Simulation summary

Compound	System	Functional	Remark	Initial-state O 1s binding-energy shift (relative to its element's mean in the defect-free film) [eV]	Initial-state O 1s binding-energy shift (relative to the same atom without the defect) [eV]
amorphous InGaZnO4 (a-InGaZnO4)	O atom (bonded to 2 Ga and 1 Zn; 2.84 Å from the defect) at an O vacancy holding one H (charge +1; as H on metal; the missing O was bonded to 2 Ga and 1 Zn; nearest metals Ga at 1.9 Å, Zn at 2.4 Å, Ga at 2.9 Å, Ga at 3.0 Å and In at 3.5 Å)	r2SCAN meta-GGA	not checked against measurements; a learned potential made the glass; without the cell's charged background, about 0.2 eV higher per unit of positive charge; with the core hole its sign may differ	0.28	0.28